DFT results

V_Ni^{0} (site 2 of 3) in tetragonal La2Ni3P4 (P-4m2) (36-atom cell) was studied in GAM, where its density of states within about 0.4 eV of the Fermi level equals 0.459 states/eV per atom.

tetragonal PdNi7 (P4/mmm) was studied in r²SCAN, where its density of states within about 0.4 eV of the Fermi level equals 1.193 states/eV per atom, its spin polarisation near the Fermi level equals -74.30 %, its shear modulus (Hill average) equals 97.11 GPa, its Young's modulus (Hill average) equals 252.7 GPa, its elastic constant C11 equals 359.1 GPa and its elastic constant C12 equals 110.0 GPa.

orthorhombic Fe6GaGe (Amm2) was studied in r²SCAN, where its density of states within about 0.4 eV of the Fermi level equals 0.562 states/eV per atom, its spin polarisation near the Fermi level equals -30.64 % and its largest spin moment on one atom equals 2.526 μB.

Within PBEsol, tetragonal MnCu2Ga (P4/mmm) is found to have a density of states within about 0.4 eV of the Fermi level of 0.434 states/eV per atom and a largest spin moment on one atom of 2.849 μB.

Ru_Fe (site 5 of 5) in trigonal Fe5Co7 (P3m1) (20% Ru) was studied in LDA (remark: doubtful), where its density of states within about 0.4 eV of the Fermi level equals 1.567 states/eV per atom, its spin polarisation near the Fermi level equals 2.90 %, its net spin moment of the cell equals 9.825 μB and its largest spin moment on one atom equals 1.849 μB.

Within r²SCAN+SOC, tetragonal Ti5Se4 (I4/m) is found to have a density of states within about 0.4 eV of the Fermi level of 0.742 states/eV per atom.

V_Cr^{0} in cubic Cr3Co (Pm-3n) (32-atom cell) was studied in SOGGA11, where its density of states within about 0.4 eV of the Fermi level equals 1.498 states/eV per atom, its spin polarisation near the Fermi level equals 0.82 %, its net spin moment of the cell equals 6.367 μB and its largest spin moment on one atom equals 0.472 μB.

Within LDA, Ag10Zn2AsP (I4/mmm) is found to have a density of states within about 0.4 eV of the Fermi level of 0.324 states/eV per atom.

Within PBEsol, monoclinic BaSnCuSe3 (P2_1/m) is found to have a density of states within about 0.4 eV of the Fermi level of 0.439 states/eV per atom.

tetragonal NbMoO4 (I-4m2) was studied in WC, where its density of states within about 0.4 eV of the Fermi level equals 0.275 states/eV per atom.

Within PBEsol, Pd_Ni in cubic NiAlGe (F-43m) (1 in 8) is found to have a density of states within about 0.4 eV of the Fermi level of 0.326 states/eV per atom.

O_N in orthorhombic La3B2N4 (Immm) (1 in 16) was studied in HSE06, where its density of states within about 0.4 eV of the Fermi level equals 0.110 states/eV per atom.

V_Ga^{0} in orthorhombic Zr3GaO (Cmcm) (30-atom cell) was studied in LDA, where its density of states within about 0.4 eV of the Fermi level equals 0.672 states/eV per atom.

NiAs-type AlP (P63/mmc) was studied in r²SCAN+SOC, where its density of states within about 0.4 eV of the Fermi level equals 0.151 states/eV per atom.

Within optPBE-vdW, Sc2ZrS3 (P63/mmc) is found to have a density of states within about 0.4 eV of the Fermi level of 0.483 states/eV per atom.

V_Li^{0} in tetragonal LiPdH (P4/mmm) (48-atom cell) was studied in r²SCAN, where its density of states within about 0.4 eV of the Fermi level equals 0.126 states/eV per atom.

Within HSE12, Au_Ag in cubic Nb6PtAg (Pm-3) (1 in 4) is found to have a density of states within about 0.4 eV of the Fermi level of 0.774 states/eV per atom.

Ti_Al^{0} in D019 TiAl3 (48-atom cell) was studied in r²SCAN, where its density of states within about 0.4 eV of the Fermi level equals 0.526 states/eV per atom.

tetragonal LaMn2Al2C (P4/mmm) was studied in LDA, where its density of states within about 0.4 eV of the Fermi level equals 0.682 states/eV per atom, its spin polarisation near the Fermi level equals -14.06 % and its largest spin moment on one atom equals 1.011 μB.

tetragonal YB4 (P4/mbm) was studied in mBEEF, where its density of states within about 0.4 eV of the Fermi level equals 0.110 states/eV per atom.

Within r²SCAN, trigonal Sr3NbFe2O9 (P-3m1) is found to have a density of states within about 0.4 eV of the Fermi level of 0.175 states/eV per atom, a spin polarisation near the Fermi level of 6.83 % and a largest spin moment on one atom of 3.678 μB.

Within vdW-DF3-opt1, hexagonal LaTa6Sn6 (P6/mmm) is found to have a density of states within about 0.4 eV of the Fermi level of 0.395 states/eV per atom.

Within BLYP, Pt_Pd in orthorhombic TaPd2 (Immm) (1 in 18) is found to have a density of states within about 0.4 eV of the Fermi level of 0.582 states/eV per atom.

V_O^{0} (site 4 of 4) in monoclinic EuPO4 (P2_1/c) (24-atom cell) was studied in PBEsol, where its density of states within about 0.4 eV of the Fermi level equals 1.370 states/eV per atom, its spin polarisation near the Fermi level equals 99.71 %, its net spin moment of the cell equals 26 μB and its largest spin moment on one atom equals 6.290 μB.

Within WC, Mo_Sc (8-fold site) in hexagonal Sc5Ge3 (P6_3/mcm) (1 in 20) is found to have a density of states within about 0.4 eV of the Fermi level of 0.693 states/eV per atom.

Within PBEsol, V_As^{0} in orthorhombic Sc5Pd2As (Fmmm) (32-atom cell) is found to have a density of states within about 0.4 eV of the Fermi level of 1.039 states/eV per atom.

Within r²SCAN, Pt_Al (site 1 of 2) in D022 VAl3 (1 in 27) is found to have a density of states within about 0.4 eV of the Fermi level of 0.426 states/eV per atom.

Within optB86b-vdW, orthorhombic Pt3Ni2CuAl6 (Cmmm) is found to have a density of states within about 0.4 eV of the Fermi level of 0.352 states/eV per atom.

Within r²SCAN, a neutral Tc vacancy in Cs2TcCl4I2 (I4/mmm) (36-atom cell) is found to have a density of states within about 0.4 eV of the Fermi level of 0.634 states/eV per atom.

Within HSE12, monoclinic Sc4BiS2 (P2_1/m) is found to have a density of states within about 0.4 eV of the Fermi level of 0.342 states/eV per atom.

V_C^{0} (next to 3 Nb and 3 Ta) in monoclinic Ta5Nb3C4 (Cm) (36-atom cell) was studied in r²SCAN, where its density of states within about 0.4 eV of the Fermi level equals 0.382 states/eV per atom.

Ca_Sr (16-fold site) in orthorhombic Sr3Ag9Zn2 (Immm) (16.7% Ca) was studied in HISS, where its density of states within about 0.4 eV of the Fermi level equals 0.317 states/eV per atom.